Computed values

| Formula | Theory | Remark | Result |
|---|---|---|---|
| abstraction AlH(CH₃)₂(g) + CH₃(g) → AlH(CH₂)(CH₃)(g) + CH₄(g) | transition-state theory with Eckart tunneling on ωB97M-V//ωB97X-D3(BJ) | - | log10 k at 100 °C (high-pressure limit, k in cm³ molecule⁻¹ s⁻¹) -18.8; log10 k at 200 °C (high-pressure limit, k in cm³ molecule⁻¹ s⁻¹) -17.7; log10 k at 300 °C (high-pressure limit, k in cm³ molecule⁻¹ s⁻¹) -16.8; log10 k at 400 °C (high-pressure limit, k in cm³ molecule⁻¹ s⁻¹) -16.2 |
| single Rh adatom at a B-type step on Rh(111) with 50% In in the edge row, at every other site | DFT (PBEsol) | the same calculation in r2SCAN+rVV10 missed its lab check on metal adatoms; the added element's arrangement is assumed; one such structure, met by chance | adsorption energy from the free atom, once it has entered or rearranged the surface -6.481 eV |